DFT results

At the AM05 level, VNi5 in F-43m shows a DOS within ~0.2 eV of EF of 0.848 states/eV per atom.